| compound | case | theory | remark | change in transition-state energy from the clean surface, with both energies relative to the gas [eV] |
|---|---|---|---|---|
| the reaction Ru(dmpd)2* → Ru(dmpd)* + dmpd* on Ru(0001) precovered with 7.5 O per nm² | 1.59 nm² cell, dmpd: 2,4-dimethylpentadienyl | rev-vdW-DF2 | this method missed its lab check on clean surfaces' barriers; the barrier may be far too high, as the path may not begin at the reactant's lowest pose; the clean surface's value is doubtful; DFT didn't follow the whole path; the saddle is mainly another motion than the bond's breaking; it binds differently on the clean surface | 0.86 |
| the reaction Ir(cod)(Cp)* → Ir(cyclo[CCH2CH2CHCHCH2CH2CH])(Cp)* + H* on Ir(211) precovered with 7.7 NH per nm² | 1.82 nm² cell, cod: 1,5-cyclooctadiene | r2SCAN+rVV10//rev-vdW-DF2 | the same calculation in rev-vdW-DF2 missed its lab check on clean surfaces' barriers; the clean surface was searched harder than the layer; it binds differently on the clean surface | 3.06 |
| reaction Rh(EtCp)(chd)* + O* → Rh(cyclo[CH2CHCHCHCHCH])(EtCp)* + OH* on Rh(111) precovered with 7.6 O per nm² | 1.57 nm² cell, chd: 1,3-cyclohexadiene | optB88-vdW//rev-vdW-DF2 | the same calculation in rev-vdW-DF2 missed its lab check on clean surfaces' barriers; the layer has a lower arrangement that the search missed; the search may have missed a lower arrangement of the layer; it binds differently on the clean surface; the clean surface's cell may differ in width | 0.35 |
| reaction Mo(CH2CHCH2)Cp(CO)2* → MoCp(CO)2* + CH2CHCH2* on Mo(110) precovered with 4.6 O per nm² | A = 1.75 nm² | r2SCAN+rVV10//rev-vdW-DF2 | the same calculation in rev-vdW-DF2 missed its lab check on clean surfaces' barriers; the clean surface's value is doubtful | 0.71 |
| SiH₃N(CH₃)₂* → SiH₂N(CH₃)₂* + H* over Si-terminated CoSi₂(111) in the presence of 3.6 CO per nm² | A = 1.12 nm² | RPBE//rev-vdW-DF2 | the clean surface was searched harder than the layer; the clean surface's value is doubtful | 0.39 |